{"formula": "Rb2NaBiCl6", "sg": "P21/c", "xc": "r2SCAN shifted to the HSE06 gap+SOC", "zero-frequency electronic refractive index": 1.81, "clamped-ion dielectric permittivity ε(∞)": 3.29, "n(589 nm)": 1.88, "double refraction at long wavelengths": 0.006, "birefringence at 589 nm": 0.007, "ν_d": 17}